In1 Ir1 O6 Sc1 (P3̄1c)
functional: r2SCAN meta-GGA
electrons per atom (filled shells, Ir 5d): 6.0
band centre from the valence band top (filled shells, Ir 5d): -5.02 eV
electrons per atom (filled shells, O 2p): 4.8
band centre from the valence band top (filled shells, O 2p): -3.07 eV

B3 Ni5 (I4/mcm)
functional: r2SCAN meta-GGA
mean Bader charge (Ni): 0.16 e
mean Bader charge (B): -0.26 e

Ce1 Se3 Yb1 (Cmcm)
functional: r2SCAN+rVV10
mean Bader basin volume (Ce): 20.4 Å³
mean Bader basin volume (Yb): 15.3 Å³
mean Bader basin volume (Se): 31.7 Å³

calcium manganite (CaMnO₃) (P6₃22)
functional: r2SCAN+U
mean Bader basin volume (Ca): 12.2 Å³
mean Bader basin volume (Mn): 6.7 Å³
mean Bader basin volume (O): 14.8 Å³